DFT results

crystal, symmetry, case, method, remark, result
Fe7B3, P63mc, "neutral Fe vacancy (site 1 of 3), 40-atom cell, Fe-rich", OFR2, doubtful: it includes the strain energy of another functional's geometry, defect formation enthalpy ΔH_f 2.55 eV
CuCoRu, -, "(10-10) slab, ~9 Å thick", hybrid DFT (HSE06), -, computed bandgap 0.00 eV